Sc2PbZrO6 [Pmn2_1], S-for-O substitution (SO) (site 1 of 4), 1 in 24
functional: HSE
lattice constant a: 7.934 Å
lattice constant b: 5.881 Å
lattice constant c: 5.501 Å
mean distance from the doped site to its 3 nearest neighbours: 2.452 Å
change in volume per atom: 2.885 %